{"compound": "gaseous Rh(EtCp)(C2H4)2", "system": "name: (ethylcyclopentadienyl)bis(ethylene)rhodium", "method": "ωB97X-D3(BJ)", "length of the shortest bond between central Rh and ligand C [Å]": 2.103, "longest centre–ligand distance r_max(Rh–C) [Å]": 2.280, "C2H4-Rh-C2H4 angle [degrees]": 96, "C2H4-Rh-EtCp angle [degrees]": 132}
{"compound": "gaseous Rh(allyl)2⁺", "system": "singlet, cation of: bis(allyl)rhodium", "method": "ωB97X-D3(BJ)", "length of the shortest bond between central Rh and ligand C [Å]": 2.049, "longest centre–ligand distance r_max(Rh–C) [Å]": 2.171, "allyl-Rh-allyl angle [degrees]": 136}
{"compound": "gaseous Rh(MeCp)(CO)⁻", "system": "doublet, anion of: carbonyl(methylcyclopentadienyl)rhodium", "method": "ωB97X-D3(BJ)", "length of the shortest bond between central Rh and ligand C [Å]": 1.803, "longest centre–ligand distance r_max(Rh–C) [Å]": 2.361, "C-Rh-MeCp angle [degrees]": 151}
{"compound": "gaseous RhMe(CO)", "system": "name: carbonyl(methyl)rhodium", "method": "ωB97X-D3(BJ)", "length of the shortest bond between central Rh and ligand C [Å]": 1.783, "longest centre–ligand distance r_max(Rh–C) [Å]": 1.976, "θ(C–Rh–C) [deg]": 91}
{"compound": "gaseous RhCp(CO)(py)", "system": "name: carbonyl(cyclopentadienyl)(pyridine)rhodium", "method": "ωB97X-D3(BJ)", "length of the shortest bond between central Rh and ligand C [Å]": 1.828, "longest centre–ligand distance r_max(Rh–C) [Å]": 2.306, "r(Rh-N) [Å]": 2.093, "C–Rh–Cp bond angle [deg]": 138, "θ_C-Rh-N [deg]": 91, "angle at Rh between the Cp ring center and N [deg]": 131}
{"compound": "gaseous RhCp(CO)(PMe3)", "method": "PBE0-D3(BJ)", "min. d(Rh-C) (central atom–ligand) [Å]": 1.810, "longest Rh–C distance from central atom to ligand [Å]": 2.301, "interatomic distance between the central rhodium atom and the phosphorus atom of the ligand [Å]": 2.219, "q(Rh) of the central atom, IAO [e]": 0.35, "q_Bader(Rh), central atom [e]": 0.23}
{"compound": "gaseous Rh(allyl)3⁺", "system": "doublet, cation of: tris(allyl)rhodium", "method": "ωB97X-D3(BJ)", "length of the shortest bond between central Rh and ligand C [Å]": 2.165, "longest centre–ligand distance r_max(Rh–C) [Å]": 2.325, "smallest allyl-Rh-allyl angle [degrees]": 107, "largest allyl-Rh-allyl angle [degrees]": 129}
{"compound": "gaseous Rh(EtCp)(CO)2", "method": "PBE0-D3(BJ)", "minimum centre–ligand Rh–C bond length [Å]": 1.848, "longest Rh–C distance, centre to ligand [Å]": 2.285, "partial charge on the central Rh from intrinsic atomic orbitals [e]": 0.54, "net Bader charge on the Rh center [e]": 0.47}